Task: estimate the DFT (r2SCAN) result for P substituting for Si at the (211) twin boundary in C11b WSi2 (substituting on the most open Si site, one solute atom per 0.85 nm²) (remark: not checked against measurements).
Answer: E_seg relative to a substitutional site in bulk WSi2 (negative if bound) -0.11 eV

Q: What does DFT (PBEsol) give for non-crystalline W48Si12C40 (liquid-quenched) (remark: some light atoms bonded to each other; a learned potential made the glass)?
A: The mass density ρ is 13.3 g/cm³.

Q: What does HSE06 ΔSCF give for a Si atom (bonded to 4 C at 1.87 to 1.92 Å; 2.9 Å from the defect's centre; 3.2 Å into the 4H-SiC from the interface at the Si face (0001) of 4H-SiC) at a regular C-C bond with added O (charge 0; 0.5 Å into the 4H-SiC from the interface at the Si face (0001) of 4H-SiC) in a stack of model 4 of SiO2 on polar 4H-SiC surfaces (remark: atoms' shifts narrowly missed their lab check; one small model of the interface; a bond of the stack has broken; the named bond stays whole, and another breaks; the frozen core made Si's shifts 12% too large in test molecules)?
A: The Si 2p core-level shift relative to the same atom in the defect-free structure is 0.02 eV.

Q: What does DFT (PBEsol) give for the band of the antisymmetric C-H stretch of CH3 bonded to Ir (2 modes per cell) at the reacting site before the step Me* → CH2* + H* (earlier: Me is adsorbed alone) on uncovered (111) face of iridium (1.0 nm² supercell) (remark: not checked against measurements)?
A: The IR band intensity per simulation cell (electric field along the surface normal) is 0.0 km/mol.

Q: What does RPBE//rev-vdW-DF2 give for the reaction TiI4(g) + 5 SiH4(g) → TiSi2(s) + 3 SiH3I(g) + 11/2 H2(g) + 1/2 I2(g) (remark: this method missed its lab check, putting depositions too far uphill)?
A: The ΔEel for the reaction is 1.00 eV, the reaction free energy at 200 °C with each gas at 1 bar is -0.70 eV, the reaction free energy at 300 °C with each gas at 1 bar is -1.02 eV and the reaction free energy at 400 °C with each gas at 1 bar is -1.35 eV.

Q: What does optB88-vdW//rev-vdW-DF2 give for cleavage of SiH2I2* into SiH2I* and I* on CoSi(100) with Co/Si termination and 1.9 preadsorbed EtCp per nm² (1.56 nm² surface supercell) (remark: the same calculation in rev-vdW-DF2 missed its lab check on clean surfaces' barriers; the barrier may be too low, as DFT didn't follow the whole path)?
A: The Ea of the reverse step, with the products adsorbed apart as the reference is 1.40 eV and the apparent activation energy relative to the gas-phase reactant is -1.67 eV.

Q: What does HSE06 on r2SCAN geometries give for a Ga atom (bonded to 5 O; 3.61 Å from the defect) at an O vacancy (charge 0; the missing O was bonded to 2 Ga and 2 Zn; nearest metals Zn at 1.6 Å, Zn at 1.6 Å, Ga at 1.9 Å, Ga at 2.5 Å and Ga at 3.5 Å) in amorphous GaZnO_x (Ga/Zn = 2/1) (remark: such values missed their lab check; a learned potential made the glass)?
A: The nuclear quadrupole coupling constant C_Q of ⁷¹Ga is 8.3 MHz.

Task: estimate the optB88-vdW//rev-vdW-DF2 result for Al(C2H5)2F(a) → Al(C2H5)2(a) + F(a) on RuAl(110)-Al/Ru (remark: this method puts whole depositions too far uphill).
Answer: ΔEr (each adsorbed species calculated separately) 0.57 eV

Q: What does DFT (r2SCAN) give for an In atom (bonded to 6 O; to 5 O without the defect; 2.64 Å from the defect) at interstitial H (charge +1; as a hydroxyl; nearest metals Zn at 2.3 Å, In at 2.6 Å, In at 2.6 Å, In at 2.6 Å and In at 3.0 Å) in amorphous In-Ga-Zn oxide (In:Ga:Zn = 3:1:1) (remark: not checked against measurements; a learned potential made the glass; the structure isn't a minimum in HSE06; includes a lasting rearrangement of the glass; without the cell's charged background, about 0.2 eV higher per unit of positive charge; with the core hole its sign may differ)?
A: The In 1s binding energy shift in the initial-state approximation, relative to the In mean in the pristine film is -0.12 eV and the initial-state contribution to the In 1s binding energy shift, referenced to the same atom with no defect present is -0.50 eV.

Q: What does ωB97M-V//ωB97X-D3(BJ) give for the gas-phase ligand exchange NbH2F3 + AlH3 → NbH3F2 + AlH2F (remark: not checked against measurements; the saddle lies below the separated products)?
A: The Δ‡H at 298 K (singlet PES, referenced to separated reactants) is -99.6 kJ mol⁻¹.

Task: estimate the harmonic transition-state theory on r2SCAN+rVV10//rev-vdW-DF2 result for the reaction Ru(C2H5)Cp(CO)2* → Ru(C2H4)Cp(CO)2* + H* on Ru(0001) precovered with 5.0 C2H5 per nm² (1.59 nm² cell) (remark: the same calculation in rev-vdW-DF2 missed its lab check on clean surfaces' barriers; the layer rearranges into a higher form than its reference, and a lower one may exist; the search may have missed a lower arrangement of the layer; any barrier to entering the layer is left out; may be too fast, as any rise to the separated fragments isn't counted).
Answer: log10 of the reactive sticking coefficient at 300 °C, neglecting site blocking by the layer -2.5

Q: What does harmonic transition-state theory on RPBE//rev-vdW-DF2 give for the elementary step AlI2* + * → AlI* + I* on Ni2Al3(10-11) with Al termination?
A: The log10 of the forward rate constant in s⁻¹ at 200 °C is 10.7, the log10 of the forward rate constant in s⁻¹ at 300 °C is 10.9, the log10 of the forward rate constant in s⁻¹ at 400 °C is 11.1 and the lg(k_rev/s⁻¹) at 300 °C, site-normalised, unit coverages is 4.7.

Q: What does DD-r2SCAN + one-dimensional multiphonon theory with HSE06 coupling give for Mg on Hf's site next to Ti on Hf's site in monoclinic HfO2 in P21/c (net spin 0 μB at charge 0 and 1 μB at charge -1, in a metastable form at charge 0) (remark: may be a broken-symmetry spin state; one charge is never the lowest (negative U); the carrier changes its orbital on the way; the host also self-traps holes; from an extrapolated curve; near or past the s-wave limit, so it only shows fast capture; such values missed their lab check badly, and real capture can be far faster)?
A: The σp (direct multiphonon, 300 K, q = -1) is 1.1e-12 cm².

Q: What does hybrid DFT (HSE06) give for interstitial O near the interface of orthorhombic HfO2(100) on amorphous SiO2 (0.1 Å into the orthorhombic HfO2 from interface 1, bonded to 4 Hf at charge +1, bonded to 3 Hf at charge -2) (remark: one site in one model; the defect moves or rebonds away from this site; its depth differs with its charge; this method missed its lab check; includes rebonding)?
A: The mass-weighted displacement ΔQ between charge states 0 and -2 is 17.3 amu^½ Å.

Q: What does PBEsol on HSE06 geometries give for a nearest-neighbor Ga_{Zn}–N_{O} pair in B4 zinc(II) oxide (charge +1, spin 1/2, about Cs symmetry, nucleus: Ga with 3 O at 1.87 to 1.88 Å and 1 N at 1.89 Å, part of the defect, 1.89 Å from the atom with the most spin)?
A: The nuclear quadrupole coupling constant (NQCC) of gallium-69 is -19.0 MHz and the spin density integrated over the atom's Voronoi cell is 0.001 electrons.

Q: What does r2SCAN on HSE06 geometries give for a nearest-neighbor Be_{Al}–Zn_{Al} pair in 2H-aluminum nitride (charge -1, spin 1/2, about Cs symmetry, nucleus: N with 3 Al at 1.85 to 1.88 Å and 1 Zn at 1.98 Å, 3.36 Å from the atom with the most spin, mean of 2 alike)?
A: The ¹⁴N quadrupole coupling constant e²qQ/h is 0.89 MHz and the spin density integrated over the atom's Voronoi cell is 0.042 electrons.

Q: What does LAK on r2SCAN geometries give for an O atom (bonded to 3 In and 1 Zn; 3.84 Å from the defect) at an O vacancy (charge +2; the missing O was bonded to 2 In and 1 Zn; nearest metals Zn at 2.2 Å, In at 2.3 Å, In at 2.9 Å, Ga at 3.0 Å and In at 3.6 Å) in amorphous multicomponent oxide with In, Ga and Zn cations in a mole ratio of 10:1:1 (remark: such values missed their lab check; a learned potential made the glass)?
A: The ¹⁷O quadrupolar coupling constant C_Q is 3.10 MHz.

Task: estimate the hybrid DFT (HSE06) result for Cd_{In} in AlAs4In3 in P-43m (chemically ordered alloy) (remark: spin-orbit coupling matters here, and is left out; may be too deep; not checked against measurements).
Answer: (0/−1) charge transition level above the VBM 0.18 eV and (0/−1) charge transition level below the CBM 0.86 eV

Q: What does rev-vdW-DF2//r2SCAN+rVV10 give for the reaction Ga* + 3 F* + 2 Zn(C2H5)2(g) → Ga vacancy + GaF(C2H5)2(g) + 2 ZnF(C2H5)(g) at a top Ga atom (originally bonded to 6 F) on GaF3(01-12) (6-fold coordinated site) (surface unit cell of 2.01 nm²) (remark: r2SCAN+rVV10 missed its lab check on which materials etch)?
A: The ΔE_rxn per atom removed (overall reaction) is 2.67 eV.

Q: What does harmonic transition-state theory on r2SCAN+rVV10//rev-vdW-DF2 give for HCOOH(ads) → COOH(ads) + H(ads) on Mo(321) at a Br precoverage of 6.3 nm⁻² (1.11 nm² surface supercell) (remark: the same calculation in rev-vdW-DF2 missed its lab check on clean surfaces' barriers; any barrier to entering the layer is left out)?
A: The log10 of the reactive sticking coefficient at 300 °C, neglecting site blocking by the layer is 0.0.

Task: estimate the DD-PBE0 on HSE06 geometries result for a nearest-neighbor Sn_{Ge}–H_{i} pair in diamond-cubic germanium (at the measured lattice, charge 0, spin 1/2, about C3v symmetry, nucleus: Ge with 3 Ge at 2.43 to 2.45 Å and 1 Sn at 2.60 Å, 2.6 Å from the atom with the most spin, mean of 3 alike) (remark: this charge is never the stable one; sensitive to the k-mesh).
Answer: spin density integrated over the atom's Voronoi cell 0.033 electrons

Task: estimate the DFT (PBEsol) result for the band of the O-H stretch of weakly hydrogen-bonded OH bonded to two Al (one mode per cell) at the reacting site after the step O-SiMe3* + TiCl4 → O-TiCl3* + SiMe3Cl (earlier: SiMe3(NMe2) binds at O-H and loses NMe2 as HNMe2) on hydroxylated alpha-Al2O3 (0001) carrying 15.3 × 10¹⁴ bridging OH/cm² (1.4 nm² supercell) (remark: such values missed their lab check in r2SCAN+rVV10; the product may have lower forms).
Answer: harmonic normal-mode frequency 3437 cm-1

Q: What does transition-state theory on r2SCAN+rVV10 give for a single Cl adatom on clean MgO(100) (remark: this method missed its lab check on barriers)?
A: The single-path hopping rate in the most favourable direction at 25 °C is 4.8e+06 s⁻¹, the single-path hopping rate in the most favourable direction at 100 °C is 6e+07 s⁻¹, the single-path hopping rate in the most favourable direction at 250 °C is 1.1e+09 s⁻¹ and the single-path hopping rate in the most favourable direction at 400 °C is 5.3e+09 s⁻¹.

Task: estimate the DFT (PBEsol) result for the band of the Si-O stretch of OH bonded to Si (mixed with the motion of the slab's own bonds; the higher in wavenumber of 2 such; 2 modes per cell) at the reacting site after the step O-SiMe3* + SiH2Cl2 → O-SiH2Cl* + SiMe3Cl (earlier: SiMe3(NMe2) binds at O-H and loses NMe2 as HNMe2) on (101)-oriented alpha-cristobalite SiO2 with 4.9 Q3 Si-OH surface sites per nm² (1.6 nm² supercell) (remark: the product may have lower forms).
Answer: d_avg of the bonds involved in the stretching mode 1.634 Å